DFT results

HISS run on F on O's site in amorphous In-Ga-Zn oxide (In:Ga:Zn = 2:1:3), at an O site originally bonded to Ga at 1.86 Å, Zn at 1.99 Å, Zn at 2.07 Å, In at 2.24 Å (remark: a learned potential made the glass; not checked against measurements; one site in one model) finished: V_O filling energy per ½F₂ (charge 0 vacant, +1 occupied, εF at the CBM, negative if energy is released) = -3.54 eV
DFT-HSE06 run on N_O in amorphous In-Ga-Zn-O (In:Ga:Zn = 1:1:2), at an O site originally bonded to Zn at 1.97 Å, Zn at 2.07 Å, In at 2.13 Å, In at 2.29 Å (remark: a learned potential made the glass; not checked against measurements, and a related check on crystals missed; one site in one model) finished: V_O filling energy per ½N₂ (charge 0 vacant, -1 occupied, εF at the CBM, negative if energy is released) = 0.43 eV, V_O filling energy per ½N₂ (charge +2 vacant, -1 occupied, εF at the CBM, negative if energy is released) = -0.47 eV
DFT-HSE06 run on substitutional fluorine impurity (F_O) in amorphous InGaZnO₄ prepared by melt quenching at 270 K/ps, at an O site originally bonded to Ga at 1.84 Å, Zn at 2.05 Å, In at 2.14 Å, Zn at 2.18 Å (remark: a learned potential made the glass; not checked against measurements; one site in one model) finished: V_O filling energy per ½F₂ (charge 0 vacant, +1 occupied, εF at the CBM, negative if energy is released) = -4.36 eV, V_O filling energy per ½F₂ (charge +2 vacant, +1 occupied, εF at the CBM, negative if energy is released) = -5.54 eV
HSE06 (relaxed in HSE06) run on amorphous indium gallium oxide (3:1 In:Ga) with one O replaced by Cl, at an O site originally bonded to Ga at 1.81 Å, Ga at 1.99 Å, In at 2.10 Å (remark: a learned potential made the glass; not checked against measurements; one site in one model) finished: V_O filling energy per ½Cl₂ (charge 0 vacant, +1 occupied, εF at the CBM, negative if energy is released) = -0.93 eV, V_O filling energy per ½Cl₂ (charge +2 vacant, +1 occupied, εF at the CBM, negative if energy is released) = -0.73 eV
DFT-HSE06 run on N occupying the oxygen site in a-In₂O₃, at an O site originally bonded to In at 2.09 Å, In at 2.14 Å, In at 2.21 Å, In at 2.27 Å (remark: a learned potential made the glass; not checked against measurements, and a related check on crystals missed; one site in one model) finished: V_O filling energy per ½N₂ (charge 0 vacant, -1 occupied, εF at the CBM, negative if energy is released) = 1.25 eV, V_O filling energy per ½N₂ (charge +2 vacant, -1 occupied, εF at the CBM, negative if energy is released) = 1.85 eV
HISS run on amorphous gallium zinc oxide (5:1 Ga:Zn) with one O replaced by F, at an O site originally bonded to Ga at 1.87 Å, Ga at 1.93 Å, Ga at 1.95 Å (remark: a learned potential made the glass; not checked against measurements; one site in one model; includes a lasting rearrangement of the glass) finished: V_O filling energy per ½F₂ (charge 0 vacant, +1 occupied, εF at the CBM, negative if energy is released) = -4.11 eV, V_O filling energy per ½F₂ (charge +2 vacant, +1 occupied, εF at the CBM, negative if energy is released) = -5.59 eV
DFT-r2SCAN run on N occupying the oxygen site in a-Ga₂O₃, at an O site originally bonded to Ga at 1.82 Å, Ga at 1.84 Å, Ga at 1.89 Å (remark: a learned potential made the glass; not checked against measurements, and a related check on crystals missed; one site in one model) finished: V_O filling energy per ½N₂ (charge 0 vacant, -1 occupied, εF at the CBM, negative if energy is released) = -0.69 eV, V_O filling energy per ½N₂ (charge +2 vacant, -1 occupied, εF at the CBM, negative if energy is released) = -1.54 eV
HISS run on Cl_O in amorphous In-Ga-Zn-O (In:Ga:Zn = 1:1:4), mean over sites (remark: a learned potential made the glass; not checked against measurements; the sites that gave a value needn't be typical) finished: V_O filling energy per ½Cl₂ (charge 0 vacant, +1 occupied, εF at the CBM, negative if energy is released) = -1.87 eV, V_O filling energy per ½Cl₂ (charge +2 vacant, +1 occupied, εF at the CBM, negative if energy is released) = -2.85 eV
HISS run on F_O in amorphous In-Ga-Zn-O (In:Ga:Zn = 4:1:1), at an O site originally bonded to In at 2.07 Å, In at 2.10 Å, In at 2.23 Å (remark: a learned potential made the glass; not checked against measurements; one site in one model) finished: V_O filling energy per ½F₂ (charge 0 vacant, +1 occupied, εF at the CBM, negative if energy is released) = -4.88 eV, V_O filling energy per ½F₂ (charge +2 vacant, +1 occupied, εF at the CBM, negative if energy is released) = -4.96 eV
HISS run on amorphous indium gallium oxide (1:5 In:Ga) with one O replaced by F, at an O site originally bonded to Ga at 1.91 Å, Ga at 2.06 Å, Ga at 2.07 Å, In at 2.33 Å (remark: a learned potential made the glass; not checked against measurements; one site in one model) finished: V_O filling energy per ½F₂ (charge 0 vacant, +1 occupied, εF at the CBM, negative if energy is released) = -4.41 eV, V_O filling energy per ½F₂ (charge +2 vacant, +1 occupied, εF at the CBM, negative if energy is released) = -5.54 eV
DFT-HSE06 run on N on O's site in amorphous In-Ga-Zn oxide (In:Ga:Zn = 5:1:3), at an O site originally bonded to Zn at 1.99 Å, In at 2.05 Å, In at 2.09 Å (remark: a learned potential made the glass; not checked against measurements, and a related check on crystals missed; one site in one model) finished: V_O filling energy per ½N₂ (charge 0 vacant, -1 occupied, εF at the CBM, negative if energy is released) = 1.89 eV, V_O filling energy per ½N₂ (charge +2 vacant, -1 occupied, εF at the CBM, negative if energy is released) = 1.85 eV
DFT-r2SCAN run on Cl on O's site in amorphous In-Ga-Zn oxide (In:Ga:Zn = 3:2:1), at an O site originally bonded to Ga at 1.86 Å, Ga at 1.95 Å, In at 2.15 Å (remark: a learned potential made the glass; not checked against measurements; one site in one model; includes a lasting rearrangement of the glass) finished: V_O filling energy per ½Cl₂ (charge 0 vacant, +1 occupied, εF at the CBM, negative if energy is released) = -3.33 eV, V_O filling energy per ½Cl₂ (charge +2 vacant, +1 occupied, εF at the CBM, negative if energy is released) = -2.46 eV
DFT-HSE06 run on F on O's site in amorphous In-Ga-Zn oxide (In:Ga:Zn = 5:1:6), at an O site originally bonded to In at 2.03 Å, Zn at 2.05 Å, In at 2.09 Å, Zn at 2.44 Å (remark: a learned potential made the glass; not checked against measurements; one site in one model) finished: V_O filling energy per ½F₂ (charge 0 vacant, +1 occupied, εF at the CBM, negative if energy is released) = -3.90 eV, V_O filling energy per ½F₂ (charge +2 vacant, +1 occupied, εF at the CBM, negative if energy is released) = -4.20 eV
HSE06 (relaxed in HSE06) run on amorphous indium zinc oxide (1:5 In:Zn) with one O replaced by N, at an O site originally bonded to Zn at 1.95 Å, Zn at 1.96 Å, Zn at 1.96 Å, Zn at 2.01 Å (remark: a learned potential made the glass; not checked against measurements, and a related check on crystals missed; one site in one model) finished: V_O filling energy per ½N₂ (charge 0 vacant, -1 occupied, εF at the CBM, negative if energy is released) = 0.37 eV, V_O filling energy per ½N₂ (charge +2 vacant, -1 occupied, εF at the CBM, negative if energy is released) = 1.00 eV
DD-PBE0 run on amorphous indium zinc oxide (2:1 In:Zn) with one O replaced by Cl, at an O site originally bonded to In at 2.10 Å, In at 2.18 Å, In at 2.26 Å, In at 2.26 Å (remark: a learned potential made the glass; not checked against measurements; one site in one model) finished: V_O filling energy per ½Cl₂ (charge 0 vacant, +1 occupied, εF at the CBM, negative if energy is released) = -2.19 eV, V_O filling energy per ½Cl₂ (charge +2 vacant, +1 occupied, εF at the CBM, negative if energy is released) = -1.99 eV
HISS run on F_O in amorphous In-Ga-Zn-O (In:Ga:Zn = 1:3:2), at an O site originally bonded to Ga at 1.85 Å, In at 2.09 Å, In at 2.09 Å (remark: a learned potential made the glass; not checked against measurements; one site in one model) finished: V_O filling energy per ½F₂ (charge 0 vacant, +1 occupied, εF at the CBM, negative if energy is released) = -3.99 eV, V_O filling energy per ½F₂ (charge +2 vacant, +1 occupied, εF at the CBM, negative if energy is released) = -4.72 eV
DFT-r2SCAN run on Cl on O's site in amorphous In-Ga oxide (In:Ga = 1:1), at an O site originally bonded to Ga at 1.83 Å, In at 2.11 Å, In at 2.16 Å (remark: a learned potential made the glass; not checked against measurements; one site in one model) finished: V_O filling energy per ½Cl₂ (charge 0 vacant, +1 occupied, εF at the CBM, negative if energy is released) = -2.38 eV, V_O filling energy per ½Cl₂ (charge +2 vacant, +1 occupied, εF at the CBM, negative if energy is released) = -2.81 eV
HISS run on N_O in amorphous In-Ga-Zn-O (In:Ga:Zn = 2:3:1), at an O site originally bonded to Ga at 1.91 Å, Zn at 1.95 Å, Zn at 1.98 Å, In at 2.20 Å (remark: a learned potential made the glass; not checked against measurements, and a related check on crystals missed; one site in one model) finished: V_O filling energy per ½N₂ (charge 0 vacant, -1 occupied, εF at the CBM, negative if energy is released) = -0.69 eV, V_O filling energy per ½N₂ (charge +2 vacant, -1 occupied, εF at the CBM, negative if energy is released) = -2.82 eV
DFT-r2SCAN run on amorphous gallium zinc oxide (1:5 Ga:Zn) with one O replaced by N, at an O site originally bonded to Zn at 1.82 Å, Zn at 2.05 Å, Zn at 2.12 Å, Zn at 2.18 Å (remark: a learned potential made the glass; not checked against measurements, and a related check on crystals missed; one site in one model) finished: V_O filling energy per ½N₂ (charge 0 vacant, -1 occupied, εF at the CBM, negative if energy is released) = 0.37 eV, V_O filling energy per ½N₂ (charge +2 vacant, -1 occupied, εF at the CBM, negative if energy is released) = 0.43 eV
HISS run on amorphous indium zinc oxide (5:1 In:Zn) with one O replaced by Cl, at an O site originally bonded to In at 2.04 Å, In at 2.07 Å, In at 2.11 Å (remark: a learned potential made the glass; not checked against measurements; one site in one model) finished: V_O filling energy per ½Cl₂ (charge 0 vacant, +1 occupied, εF at the CBM, negative if energy is released) = -2.00 eV, V_O filling energy per ½Cl₂ (charge +2 vacant, +1 occupied, εF at the CBM, negative if energy is released) = -2.45 eV
HISS run on N on O's site in amorphous In-Ga-Zn oxide (In:Ga:Zn = 2:1:1), at an O site originally bonded to Ga at 1.86 Å, Ga at 1.90 Å, In at 2.05 Å (remark: a learned potential made the glass; not checked against measurements, and a related check on crystals missed; one site in one model) finished: V_O filling energy per ½N₂ (charge 0 vacant, -1 occupied, εF at the CBM, negative if energy is released) = 0.13 eV, V_O filling energy per ½N₂ (charge +2 vacant, -1 occupied, εF at the CBM, negative if energy is released) = -0.61 eV
HISS run on F on O's site in amorphous In-Ga-Zn oxide (In:Ga:Zn = 3:1:1), at an O site originally bonded to Ga at 1.83 Å, In at 2.07 Å, In at 2.20 Å (remark: a learned potential made the glass; not checked against measurements; one site in one model) finished: V_O filling energy per ½F₂ (charge 0 vacant, +1 occupied, εF at the CBM, negative if energy is released) = -3.64 eV, V_O filling energy per ½F₂ (charge +2 vacant, +1 occupied, εF at the CBM, negative if energy is released) = -4.59 eV
DFT-HSE06 run on amorphous gallium zinc oxide (2:1 Ga:Zn) with one O replaced by F, at an O site originally bonded to Ga at 1.82 Å, Ga at 1.84 Å, Zn at 1.95 Å (remark: a learned potential made the glass; not checked against measurements; one site in one model; includes a lasting rearrangement of the glass) finished: V_O filling energy per ½F₂ (charge 0 vacant, +1 occupied, εF at the CBM, negative if energy is released) = -3.98 eV, V_O filling energy per ½F₂ (charge +2 vacant, +1 occupied, εF at the CBM, negative if energy is released) = -5.15 eV
DD-PBE0 run on amorphous indium gallium oxide (1:2 In:Ga) with one O replaced by N, mean over sites (remark: a learned potential made the glass; not checked against measurements, and a related check on crystals missed) finished: V_O filling energy per ½N₂ (charge 0 vacant, -1 occupied, εF at the CBM, negative if energy is released) = -0.63 eV, V_O filling energy per ½N₂ (charge +2 vacant, -1 occupied, εF at the CBM, negative if energy is released) = -1.87 eV
DFT-HSE06 run on N_O in amorphous In-Ga-Zn-O (In:Ga:Zn = 1:4:1), at an O site originally bonded to Ga at 1.91 Å, Zn at 1.92 Å, In at 2.44 Å (remark: a learned potential made the glass; not checked against measurements, and a related check on crystals missed; one site in one model) finished: V_O filling energy per ½N₂ (charge 0 vacant, -1 occupied, εF at the CBM, negative if energy is released) = -0.46 eV, V_O filling energy per ½N₂ (charge +2 vacant, -1 occupied, εF at the CBM, negative if energy is released) = -0.21 eV
DD-PBE0 run on amorphous gallium zinc oxide (1:1 Ga:Zn) with one O replaced by N, at an O site originally bonded to Ga at 1.79 Å, Zn at 1.90 Å, Zn at 1.95 Å (remark: a learned potential made the glass; not checked against measurements, and a related check on crystals missed; one site in one model) finished: V_O filling energy per ½N₂ (charge 0 vacant, -1 occupied, εF at the CBM, negative if energy is released) = -0.56 eV, V_O filling energy per ½N₂ (charge +2 vacant, -1 occupied, εF at the CBM, negative if energy is released) = -3.40 eV
HSE06 (relaxed in HSE06) run on amorphous gallium zinc oxide (1:2 Ga:Zn) with one O replaced by N, at an O site originally bonded to Ga at 1.87 Å, Zn at 1.99 Å, Zn at 2.20 Å, Zn at 2.21 Å (remark: a learned potential made the glass; not checked against measurements, and a related check on crystals missed; one site in one model) finished: V_O filling energy per ½N₂ (charge 0 vacant, -1 occupied, εF at the CBM, negative if energy is released) = -0.27 eV, V_O filling energy per ½N₂ (charge +2 vacant, -1 occupied, εF at the CBM, negative if energy is released) = -1.60 eV
DFT-HSE06 run on F on O's site in amorphous In-Zn oxide (In:Zn = 1:2), at an O site originally bonded to Zn at 1.86 Å, Zn at 1.90 Å, Zn at 1.90 Å (remark: a learned potential made the glass; not checked against measurements; one site in one model) finished: V_O filling energy per ½F₂ (charge 0 vacant, +1 occupied, εF at the CBM, negative if energy is released) = -4.20 eV, V_O filling energy per ½F₂ (charge +2 vacant, +1 occupied, εF at the CBM, negative if energy is released) = -4.60 eV
DFT-r2SCAN run on F on O's site in amorphous In-Ga-Zn oxide (In:Ga:Zn = 1:2:1), at an O site originally bonded to Ga at 1.82 Å, Ga at 1.85 Å, Ga at 2.09 Å (remark: a learned potential made the glass; not checked against measurements; one site in one model) finished: V_O filling energy per ½F₂ (charge 0 vacant, +1 occupied, εF at the CBM, negative if energy is released) = -4.20 eV, V_O filling energy per ½F₂ (charge +2 vacant, +1 occupied, εF at the CBM, negative if energy is released) = -4.86 eV
DFT-HSE06 run on F_O in amorphous In-Ga-Zn-O (In:Ga:Zn = 1:3:6), at an O site originally bonded to Ga at 1.87 Å, Ga at 1.95 Å, Zn at 1.99 Å, Zn at 2.33 Å (remark: a learned potential made the glass; not checked against measurements; one site in one model) finished: V_O filling energy per ½F₂ (charge 0 vacant, +1 occupied, εF at the CBM, negative if energy is released) = -4.25 eV, V_O filling energy per ½F₂ (charge +2 vacant, +1 occupied, εF at the CBM, negative if energy is released) = -4.29 eV
DFT-HSE06 run on amorphous indium zinc oxide (1:3 In:Zn) with one O replaced by Cl, at an O site originally bonded to In at 2.08 Å, In at 2.11 Å, Zn at 2.15 Å, In at 2.35 Å (remark: a learned potential made the glass; not checked against measurements; one site in one model) finished: V_O filling energy per ½Cl₂ (charge 0 vacant, +1 occupied, εF at the CBM, negative if energy is released) = -1.13 eV, V_O filling energy per ½Cl₂ (charge +2 vacant, +1 occupied, εF at the CBM, negative if energy is released) = -0.63 eV